Computed values

[binary-encounter-Bethe (BEB) theory on Hartree-Fock orbitals with an ωB97M-V threshold] gaseous SnH(OMe), name: hydrido(methoxo)tin (remark: not checked against measurements): electron-impact TICS at 10 eV = 0.249 Å², electron-impact TICS at 12 eV = 0.836 Å², electron-impact TICS at 15 eV = 1.98 Å², electron-impact TICS at 20 eV = 3.97 Å², electron-impact TICS at 30 eV = 6.66 Å², electron-impact TICS at 50 eV = 8.58 Å²
[binary-encounter-Bethe (BEB) theory on Hartree-Fock orbitals with an ωB97M-V threshold] gaseous TeCl, name: tellurium monochloride (remark: not checked against measurements): electron-impact TICS at 10 eV = 0.284 Å², electron-impact TICS at 12 eV = 0.959 Å², electron-impact TICS at 15 eV = 2.24 Å², electron-impact TICS at 20 eV = 4.33 Å², electron-impact TICS at 30 eV = 6.75 Å², electron-impact TICS at 50 eV = 8.22 Å²
[binary-encounter-Bethe (BEB) theory on Hartree-Fock orbitals with an ωB97M-V threshold] gaseous GaCl2(NEtMe), name: dichloro(ethylmethylamido)gallium (remark: not checked against measurements): electron-impact TICS at 10 eV = 0.198 Å², electron-impact TICS at 12 eV = 0.506 Å², electron-impact TICS at 15 eV = 2.03 Å², electron-impact TICS at 20 eV = 6.16 Å², electron-impact TICS at 30 eV = 12.1 Å², electron-impact TICS at 50 eV = 17.3 Å²
[binary-encounter-Bethe (BEB) theory on Hartree-Fock orbitals with an ωB97M-V threshold] gaseous AsHBr2, name: dibromoarsine (remark: not checked against measurements): electron-impact TICS at 10 eV = 0.00742 Å², electron-impact TICS at 12 eV = 0.571 Å², electron-impact TICS at 15 eV = 2.49 Å², electron-impact TICS at 20 eV = 5.70 Å², electron-impact TICS at 30 eV = 9.38 Å², electron-impact TICS at 50 eV = 11.8 Å²
[binary-encounter-Bethe (BEB) theory on Hartree-Fock orbitals with an ωB97M-V threshold] gaseous MoOClI, name: chloroiodooxomolybdenum (remark: not checked against measurements; its ionization threshold is unsure; Hartree-Fock's electronic state may differ from DFT's): electron-impact TICS at 10 eV = 0.0748 Å², electron-impact TICS at 12 eV = 0.624 Å², electron-impact TICS at 15 eV = 2.36 Å², electron-impact TICS at 20 eV = 5.51 Å², electron-impact TICS at 30 eV = 9.49 Å², electron-impact TICS at 50 eV = 12.4 Å²
[binary-encounter-Bethe (BEB) theory on Hartree-Fock orbitals with an ωB97M-V threshold] gaseous BH(CO), name: carbonylhydridoboron (remark: not checked against measurements): electron-impact TICS at 10 eV = 0.0828 Å², electron-impact TICS at 12 eV = 0.397 Å², electron-impact TICS at 15 eV = 0.813 Å², electron-impact TICS at 20 eV = 1.67 Å², electron-impact TICS at 30 eV = 3.24 Å², electron-impact TICS at 50 eV = 4.62 Å²
[binary-encounter-Bethe (BEB) theory on Hartree-Fock orbitals with an ωB97M-V threshold] gaseous VH3, name: vanadium trihydride (remark: not checked against measurements; its ionization threshold is unsure; Hartree-Fock's electronic state may differ from DFT's): electron-impact TICS at 10 eV = 0.0800 Å², electron-impact TICS at 12 eV = 0.481 Å², electron-impact TICS at 15 eV = 1.47 Å², electron-impact TICS at 20 eV = 2.95 Å², electron-impact TICS at 30 eV = 4.56 Å², electron-impact TICS at 50 eV = 5.48 Å²
[binary-encounter-Bethe (BEB) theory on Hartree-Fock orbitals with an ωB97M-V threshold] gaseous Zr(OEt)4, name: tetraethoxozirconium (remark: not checked against measurements; Hartree-Fock's electronic state may differ from DFT's): electron-impact TICS at 10 eV = 0.160 Å², electron-impact TICS at 12 eV = 0.876 Å², electron-impact TICS at 15 eV = 3.19 Å², electron-impact TICS at 20 eV = 9.49 Å², electron-impact TICS at 30 eV = 19.6 Å², electron-impact TICS at 50 eV = 28.8 Å²
[binary-encounter-Bethe (BEB) theory on Hartree-Fock orbitals with an ωB97M-V threshold] gaseous TeH(tBu), name: (tert-butyl)hydridotellurium (remark: not checked against measurements): electron-impact TICS at 10 eV = 0.732 Å², electron-impact TICS at 12 eV = 1.68 Å², electron-impact TICS at 15 eV = 3.47 Å², electron-impact TICS at 20 eV = 7.10 Å², electron-impact TICS at 30 eV = 12.1 Å², electron-impact TICS at 50 eV = 15.8 Å²
[binary-encounter-Bethe (BEB) theory on Hartree-Fock orbitals with an ωB97M-V threshold] gaseous Ru(C2H4)(CO)2, name: dicarbonyl(ethylene)ruthenium (remark: not checked against measurements; Hartree-Fock's electronic state may differ from DFT's): electron-impact TICS at 10 eV = 0.412 Å², electron-impact TICS at 12 eV = 1.21 Å², electron-impact TICS at 15 eV = 2.69 Å², electron-impact TICS at 20 eV = 5.50 Å², electron-impact TICS at 30 eV = 10.3 Å², electron-impact TICS at 50 eV = 14.6 Å²
[binary-encounter-Bethe (BEB) theory on Hartree-Fock orbitals with an ωB97M-V threshold] gaseous SiH2(NMe2)2, name: bis(dimethylamino)silane (remark: not checked against measurements): electron-impact TICS at 10 eV = 0.355 Å², electron-impact TICS at 12 eV = 0.964 Å², electron-impact TICS at 15 eV = 2.40 Å², electron-impact TICS at 20 eV = 6.41 Å², electron-impact TICS at 30 eV = 12.7 Å², electron-impact TICS at 50 eV = 17.9 Å²
[binary-encounter-Bethe (BEB) theory on Hartree-Fock orbitals with an ωB97M-V threshold] gaseous RuCl(CO)3, name: tricarbonylchlororuthenium (remark: not checked against measurements; Hartree-Fock's electronic state may differ from DFT's): electron-impact TICS at 10 eV = 0.121 Å², electron-impact TICS at 12 eV = 0.626 Å², electron-impact TICS at 15 eV = 2.14 Å², electron-impact TICS at 20 eV = 4.68 Å², electron-impact TICS at 30 eV = 9.44 Å², electron-impact TICS at 50 eV = 13.9 Å²
[binary-encounter-Bethe (BEB) theory on Hartree-Fock orbitals with an ωB97M-V threshold] gaseous SnHEt, name: ethylhydridotin (remark: not checked against measurements): electron-impact TICS at 10 eV = 0.614 Å², electron-impact TICS at 12 eV = 1.50 Å², electron-impact TICS at 15 eV = 2.86 Å², electron-impact TICS at 20 eV = 5.41 Å², electron-impact TICS at 30 eV = 8.59 Å², electron-impact TICS at 50 eV = 10.6 Å²
[binary-encounter-Bethe (BEB) theory on Hartree-Fock orbitals with an ωB97M-V threshold] gaseous SiCl2(NH2), name: amidodichlorosilicon (remark: not checked against measurements): electron-impact TICS at 10 eV = 0.242 Å², electron-impact TICS at 12 eV = 0.495 Å², electron-impact TICS at 15 eV = 1.63 Å², electron-impact TICS at 20 eV = 4.29 Å², electron-impact TICS at 30 eV = 7.98 Å², electron-impact TICS at 50 eV = 10.9 Å²
[binary-encounter-Bethe (BEB) theory on Hartree-Fock orbitals with an ωB97M-V threshold] gaseous SnMe3(NSi2H6), name: (disilylamido)trimethyltin (remark: not checked against measurements): electron-impact TICS at 10 eV = 0.190 Å², electron-impact TICS at 12 eV = 0.741 Å², electron-impact TICS at 15 eV = 2.87 Å², electron-impact TICS at 20 eV = 8.34 Å², electron-impact TICS at 30 eV = 15.9 Å², electron-impact TICS at 50 eV = 21.6 Å²
[binary-encounter-Bethe (BEB) theory on Hartree-Fock orbitals with an ωB97M-V threshold] gaseous MoHCl3, name: trichlorohydridomolybdenum (remark: not checked against measurements; Hartree-Fock's electronic state may differ from DFT's): electron-impact TICS at 10 eV = 0.105 Å², electron-impact TICS at 12 eV = 0.381 Å², electron-impact TICS at 15 eV = 1.43 Å², electron-impact TICS at 20 eV = 4.89 Å², electron-impact TICS at 30 eV = 9.33 Å², electron-impact TICS at 50 eV = 12.9 Å²
[binary-encounter-Bethe (BEB) theory on Hartree-Fock orbitals with an ωB97M-V threshold] gaseous WCl5(C2H4), name: pentachloro(ethylene)tungsten (remark: not checked against measurements; its ionization threshold is unsure; Hartree-Fock's electronic state may differ from DFT's): electron-impact TICS at 10 eV = 0.0966 Å², electron-impact TICS at 12 eV = 0.331 Å², electron-impact TICS at 15 eV = 2.46 Å², electron-impact TICS at 20 eV = 8.06 Å², electron-impact TICS at 30 eV = 15.9 Å², electron-impact TICS at 50 eV = 22.4 Å²
[binary-encounter-Bethe (BEB) theory on Hartree-Fock orbitals with an ωB97M-V threshold] gaseous Ni(PF3)3, name: tris(trifluorophosphine)nickel (remark: not checked against measurements; its ionization threshold is unsure; Hartree-Fock's electronic state may differ from DFT's): electron-impact TICS at 10 eV = 0.167 Å², electron-impact TICS at 12 eV = 0.425 Å², electron-impact TICS at 15 eV = 0.951 Å², electron-impact TICS at 20 eV = 2.24 Å², electron-impact TICS at 30 eV = 7.10 Å², electron-impact TICS at 50 eV = 13.2 Å²
[binary-encounter-Bethe (BEB) theory on Hartree-Fock orbitals with an ωB97M-V threshold] gaseous Pd(OH)2, name: dihydroxopalladium (remark: not checked against measurements; its ionization threshold is unsure; Hartree-Fock's electronic state may differ from DFT's): electron-impact TICS at 10 eV = 0.00254 Å², electron-impact TICS at 12 eV = 0.106 Å², electron-impact TICS at 15 eV = 0.684 Å², electron-impact TICS at 20 eV = 2.20 Å², electron-impact TICS at 30 eV = 4.72 Å², electron-impact TICS at 50 eV = 7.11 Å²
[binary-encounter-Bethe (BEB) theory on Hartree-Fock orbitals with an ωB97M-V threshold] gaseous RuH2(PF3)2, name: dihydridobis(trifluorophosphine)ruthenium (remark: not checked against measurements; Hartree-Fock's electronic state may differ from DFT's): electron-impact TICS at 10 eV = 0.122 Å², electron-impact TICS at 12 eV = 0.423 Å², electron-impact TICS at 15 eV = 1.51 Å², electron-impact TICS at 20 eV = 3.64 Å², electron-impact TICS at 30 eV = 8.38 Å², electron-impact TICS at 50 eV = 13.3 Å²
[binary-encounter-Bethe (BEB) theory on Hartree-Fock orbitals with an ωB97M-V threshold] gaseous BFBr, name: bromofluoroboron (remark: not checked against measurements): electron-impact TICS at 10 eV = 0.0803 Å², electron-impact TICS at 12 eV = 0.259 Å², electron-impact TICS at 15 eV = 1.07 Å², electron-impact TICS at 20 eV = 2.43 Å², electron-impact TICS at 30 eV = 4.40 Å², electron-impact TICS at 50 eV = 6.02 Å²
[binary-encounter-Bethe (BEB) theory on Hartree-Fock orbitals with an ωB97M-V threshold] gaseous Zr(CH2Ph)Cl3, name: (benzyl)trichlorozirconium (remark: not checked against measurements; Hartree-Fock's electronic state may differ from DFT's): electron-impact TICS at 10 eV = 0.283 Å², electron-impact TICS at 12 eV = 0.995 Å², electron-impact TICS at 15 eV = 3.74 Å², electron-impact TICS at 20 eV = 9.86 Å², electron-impact TICS at 30 eV = 18.4 Å², electron-impact TICS at 50 eV = 25.6 Å²
[binary-encounter-Bethe (BEB) theory on Hartree-Fock orbitals with an ωB97M-V threshold] gaseous GaMe2(SiH3), name: dimethyl(silyl)gallium (remark: not checked against measurements): electron-impact TICS at 10 eV = 0.175 Å², electron-impact TICS at 12 eV = 0.736 Å², electron-impact TICS at 15 eV = 2.12 Å², electron-impact TICS at 20 eV = 5.49 Å², electron-impact TICS at 30 eV = 9.91 Å², electron-impact TICS at 50 eV = 13.1 Å²
[binary-encounter-Bethe (BEB) theory on Hartree-Fock orbitals with an ωB97M-V threshold] gaseous MoCl3(NH2), name: amidotrichloromolybdenum (remark: not checked against measurements; Hartree-Fock's electronic state may differ from DFT's): electron-impact TICS at 10 eV = 0.122 Å², electron-impact TICS at 12 eV = 0.306 Å², electron-impact TICS at 15 eV = 1.73 Å², electron-impact TICS at 20 eV = 5.46 Å², electron-impact TICS at 30 eV = 10.5 Å², electron-impact TICS at 50 eV = 14.6 Å²
[binary-encounter-Bethe (BEB) theory on Hartree-Fock orbitals with an ωB97M-V threshold] gaseous In(OAc)2, name: bis(acetato)indium (remark: not checked against measurements): electron-impact TICS at 10 eV = 0.209 Å², electron-impact TICS at 12 eV = 0.425 Å², electron-impact TICS at 15 eV = 1.28 Å², electron-impact TICS at 20 eV = 4.14 Å², electron-impact TICS at 30 eV = 9.34 Å², electron-impact TICS at 50 eV = 14.7 Å²
[binary-encounter-Bethe (BEB) theory on Hartree-Fock orbitals with an ωB97M-V threshold] gaseous Te(NHMe)2, name: bis(methylamido)tellurium (remark: not checked against measurements): electron-impact TICS at 10 eV = 0.683 Å², electron-impact TICS at 12 eV = 1.66 Å², electron-impact TICS at 15 eV = 3.37 Å², electron-impact TICS at 20 eV = 6.57 Å², electron-impact TICS at 30 eV = 11.1 Å², electron-impact TICS at 50 eV = 14.7 Å²
[binary-encounter-Bethe (BEB) theory on Hartree-Fock orbitals with an ωB97M-V threshold] gaseous WH2Cl2, name: dichlorodihydridotungsten (remark: not checked against measurements; Hartree-Fock's electronic state may differ from DFT's): electron-impact TICS at 10 eV = 0.117 Å², electron-impact TICS at 12 eV = 0.316 Å², electron-impact TICS at 15 eV = 1.29 Å², electron-impact TICS at 20 eV = 4.29 Å², electron-impact TICS at 30 eV = 8.05 Å², electron-impact TICS at 50 eV = 10.9 Å²
[binary-encounter-Bethe (BEB) theory on Hartree-Fock orbitals with an ωB97M-V threshold] gaseous [AlMe2Cl]2, name: chlorodimethylaluminium dimer (remark: not checked against measurements): electron-impact TICS at 10 eV = 0.0284 Å², electron-impact TICS at 12 eV = 0.450 Å², electron-impact TICS at 15 eV = 2.26 Å², electron-impact TICS at 20 eV = 8.05 Å², electron-impact TICS at 30 eV = 15.8 Å², electron-impact TICS at 50 eV = 21.9 Å²
[binary-encounter-Bethe (BEB) theory on Hartree-Fock orbitals with an ωB97M-V threshold] gaseous SnCl2(OtBu), name: (tert-butoxo)dichlorotin (remark: not checked against measurements): electron-impact TICS at 10 eV = 0.104 Å², electron-impact TICS at 12 eV = 0.321 Å², electron-impact TICS at 15 eV = 2.01 Å², electron-impact TICS at 20 eV = 6.74 Å², electron-impact TICS at 30 eV = 13.6 Å², electron-impact TICS at 50 eV = 19.5 Å²
[binary-encounter-Bethe (BEB) theory on Hartree-Fock orbitals with an ωB97M-V threshold] gaseous AlH2I, name: dihydridoiodoaluminium (remark: not checked against measurements): electron-impact TICS at 10 eV = 0.0422 Å², electron-impact TICS at 12 eV = 0.800 Å², electron-impact TICS at 15 eV = 2.60 Å², electron-impact TICS at 20 eV = 5.18 Å², electron-impact TICS at 30 eV = 7.92 Å², electron-impact TICS at 50 eV = 9.29 Å²
[binary-encounter-Bethe (BEB) theory on Hartree-Fock orbitals with an ωB97M-V threshold] gaseous HNEt2, name: diethylamine (remark: not checked against measurements): electron-impact TICS at 10 eV = 0.203 Å², electron-impact TICS at 12 eV = 0.515 Å², electron-impact TICS at 15 eV = 1.44 Å², electron-impact TICS at 20 eV = 4.23 Å², electron-impact TICS at 30 eV = 8.62 Å², electron-impact TICS at 50 eV = 12.4 Å²
[binary-encounter-Bethe (BEB) theory on Hartree-Fock orbitals with an ωB97M-V threshold] gaseous Ni(CO)3(N2), name: tricarbonyl(dinitrogen)nickel (remark: not checked against measurements; its ionization threshold is unsure; Hartree-Fock's electronic state may differ from DFT's): electron-impact TICS at 10 eV = 0.248 Å², electron-impact TICS at 12 eV = 0.541 Å², electron-impact TICS at 15 eV = 1.09 Å², electron-impact TICS at 20 eV = 2.55 Å², electron-impact TICS at 30 eV = 6.57 Å², electron-impact TICS at 50 eV = 10.9 Å²